Calculated properties

Within r2SCAN, F on the O site in barium indium oxide (BaIn2O4) (I41/amd) (substituted fraction x = 1/16) is found to have a ΔE_sub of -0.43 eV.
Within MACE-MPA-0 (machine-learned potential), Sc substituting for Mo (site 2 of 2) in TaMo3Se8 (Imm2) (1 in 6) (remark: doubtful: it includes the strain energy of another functional's geometry) is found to have a ΔE_sub of -0.77 eV.
Y on the Sc site (site 1 of 2) in calcium scandium selenide (CaSc4Se5) (C2/m) (substituted fraction x = 1/12) was studied in PET-OMAD-S (machine-learned potential), where its ΔE_sub equals -0.26 eV.
Within PBEsol, Ag on the In site in Rh7In intermetallic (Fm-3m) (substituted fraction x = 1/4) is found to have a ΔE_sub of 1.70 eV.
As on the Ge site in calcium yttrium palladium germanide (CaYPd5Ge2) (P4/mmm) (substituted fraction x = 1/8) was studied in optB88-vdW (remark: doubtful: it includes the strain energy of another functional's geometry), where its ΔE_sub equals -0.18 eV.
P on the Te site in sulvanite-type Cu3TaTe4 (substituted fraction x = 1/16) was studied in HSE06 (remark: doubtful: it includes the strain energy of another functional's geometry), where its ΔE_sub equals 1.35 eV.
Sb on the P site (site 3 of 4) in AlB3P4 (R3m) (substituted fraction x = 1/16) was studied in AM05 (remark: doubtful: it includes the strain energy of another functional's geometry), where its ΔE_sub equals 1.69 eV.
Within r²SCAN+rVV10, Sn on the Si site (site 1 of 2) in two-layer pseudowollastonite (CaO3Si) (substituted fraction x = 1/6) is found to have a ΔE_sub of 5.64 eV.
Within HSE06, Ag substituting for Mg in BaCa2Mg2Sn2 (R-3m) (1 in 8) is found to have a ΔE_sub of -0.33 eV.
Nb on the Zr site (8-fold site) in NSi3Zr5 (P63/mcm) (substituted fraction x = 1/20) was studied in SevenNet-l3i5 (machine-learned potential), where its ΔE_sub equals 0.06 eV.
Li on the Ni site in Sc4Ni2ZnGa intermetallic (R-3m) (substituted fraction x = 1/8) was studied in r²SCAN+rVV10, where its ΔE_sub equals 0.77 eV.
Hg substituting for In (site 2 of 3) in Cu4In3Sn (Pmm2) (1 in 12) was studied in HSE06 (remark: doubtful: it includes the strain energy of another functional's geometry), where its ΔE_sub equals 0.33 eV.
Within PBEsol, P on the N site (site 3 of 6) in scandium aluminum nitride (ScAlN2) (Pm) (substituted fraction x = 1/12) is found to have a ΔE_sub of 4.29 eV.
Ga on the Al site (next to 11 Al and 1 Ge) in aluminum germanide (Al8Ge) (I4/mmm) (substituted fraction x = 1/24) was studied in r2SCAN, where its ΔE_sub equals 0.21 eV.
Sn on the Pd site in TiPd2 intermetallic (I4/mmm) (substituted fraction x = 1/18) was studied in vdW-DF (remark: doubtful: it includes the strain energy of another functional's geometry), where its ΔE_sub equals 0.25 eV.
Within rev-vdW-DF2, Al on the Ti site in HfS2Se2Ti (P2/m) (substituted fraction x = 1/4) is found to have a ΔE_sub of 1.79 eV.